First-principles data

Experimentally, Be (hcp, P63/mmc) has a mean surface energy of 1 J/m².
Q: What does r2SCAN give for the (11-20) surface of Be (P63/mmc) (3.4 Å film) (remark: doubtful: it includes the strain energy of another functional's geometry)?
A: The surface energy is 2.20 J/m².

Task: estimate the HSE06 result for a 2D slab of PbCdI4 (lead cadmium iodide) (P2/m) (number of layers: 1).
Answer: computed smallest direct gap 3.439 eV

Task: estimate the PBE result for a (0 0 1) slab of C2 Hf3 N1 (I4/mmm) (20.6 Å slab).
Answer: density of states within about 0.2 eV of the Fermi level 0.176 states/eV per atom

Task: estimate the AM05 result for Se at the As position (next to 1 B) in Al2 As3 B1 (P3m1) (substituted fraction x = 1/12) (remark: doubtful: it includes the strain energy of another functional's geometry).
Answer: substitution energy 0.27 eV

Q: What does LDA give for a 2D slab of Hf1 S1 Se1 (P3m1) (4 layers thick) (remark: doubtful)?
A: The ionization potential is 5.83 eV.

Q: What does PBEsol give for a neutral La vacancy (5-fold site) in a sheet of La2C2IBr (24-atom cell) (remark: doubtful)?
A: The work function is 4.47 eV.

Task: estimate the PBE+D4 result for a (1 0 0) slab of NaCuSe (sodium copper selenide) (P4/nmm) (8.1 Å slab).
Answer: electron affinity 3.20 eV

Q: What does vdW-DF-cx give for a 2D slab of S3 Se1 Sn2 (Pm) (2 layers thick)?
A: The computed smallest direct gap is 1.019 eV.

Task: estimate the PBE result for a neutral Se monovacancy in S3 Se1 Zn4 (P3m1) (32-atom host supercell).
Answer: computed widest gap near the Fermi level 1.230 eV and computed gap between filled and empty levels 1.230 eV

Q: What does r2SCAN give for MoRe3S4Te4 (R3m) (remark: doubtful)?
A: The density of states within about 0.4 eV of the Fermi level is 0.252 states/eV per atom.

Task: estimate the PBE result for a (11-20) slab of Ni-Al compound Ni2Al5 (R-3m) (5.7 Å slab) (remark: doubtful: the k-mesh, or the interpolation on it, may be too coarse).
Answer: density of states within about 0.2 eV of the Fermi level 0.624 states/eV per atom

Task: estimate the HSE06 result for Ba1 C1 Cl1 N1 S1 (P2_1/m).
Answer: computed widest gap near the Fermi level 5.159 eV and computed gap between filled and empty levels 5.159 eV

Task: estimate the WC result for a (11-20) slab of AlB2-type YSi2 (4.1 Å slab) (remark: doubtful: it includes the strain energy of another functional's geometry).
Answer: surface energy 1.10 J/m²

Q: What does PBE give for HgZnSe2 (mercury zinc selenide) (P3m1)?
A: The energy of formation is -0.41 eV per atom.

Q: What does PBE give for a (0001) slab of Ir2ZnSi2 (iridium zinc silicide) (P-3m1) (5.5 Å slab)?
A: The mean distance to the nearest neighbour is 2.425 Å, the distance between the film's outermost nuclei is 3.331 Å and the shortest distance between two atoms is 2.401 Å.

Q: What does PBE+D3(BJ) give for the Ba-Sr compound Ba3Sr (Fm-3m) (remark: doubtful: it includes the strain energy of another functional's geometry)?
A: The energy of formation is 0.00 eV per atom.